First-principles data

Calculations on an O atom (bonded to 1 In and 2 Ga; 2.72 Å from the defect) at interstitial H (charge -1; as H on metal; nearest metals Ga at 1.6 Å, Ga at 2.2 Å, In at 2.2 Å, Ga at 2.8 Å and Zn at 3.0 Å) in amorphous InGaZnO4 (cooled at 270 K/ps) with r²SCAN (remark: such values missed their lab check; a learned potential made the glass; usually not the lowest form at this charge) yield a ¹⁷O QCC (C_Q) of 5.26 MHz and a quadrupolar asymmetry of 0.29.